derived from HSE06, and from the study of doping limits (r²SCAN+rVV10, against HSE06's band edges) gives MgCd3Te4 (P-43m) a Fermi energy range ΔE_F between the two doping limits of 1.19 eV.